Simulation summary

| crystal | system | theory | net Bader charge on the Be atom in the outermost atomic layer [e] | Bader atomic charge of Be in layer 2 [e] | q_Bader(Be), third atomic layer [e] | Bader charge of Be in layer 4 [e] | Bader atomic charge of Be in layer 6 [e] |
|---|---|---|---|---|---|---|---|
| clean InAs(110) surface | neutral Be atom on In's site, A = 1.57 nm² per surface cell | r²SCAN+rVV10 | 1.57 | 1.57 | 1.57 | 1.57 | 1.57 |